Cu3O12V4Y in C2/m, No. 12 | DFT (r2SCAN) | Curie point temperature: 445 K | T_ord (mean field): 571 K | Weiss temperature θW: 570 K | width of the magnon spectrum: 535 meV
Al14V in P42/mnm, No. 136 | DFT (r2SCAN) | V 3d PDOS at EF (states/eV/V atom): 1.40 | Al 3p PDOS at EF (states/eV/Al atom): 0.24
Br5CaMnTl in C2/c, No. 15 | r2SCAN+U+rVV10 | valence-band separation Ev1 − Ev2 within the VBM spin channel: 0.09 eV
InNdPt in P-62m, No. 189 | DFT (r2SCAN) | CIELAB lightness L*: 77 | color coordinate a*: -2 | CIELAB b*: 5 | CIE 1976 a,b chroma: 5